PBEsol gives CdHg3STe4Zn (Cm, No. 8) (remark: doubtful: the cell and its end members may not have kept one structure) an energy of mixing from Cd2Hg3STe4 and Zn2Hg3STe4 in the R3m structure of -2.340 meV/atom.
r2SCAN gives CdHg6S2Te8Zn3 (Cm, No. 8) (remark: doubtful: the cell and its end members may not have kept one structure) an energy of mixing from Cd2Hg3STe4 and Zn2Hg3STe4 in the R3m structure of -13.75 meV/atom.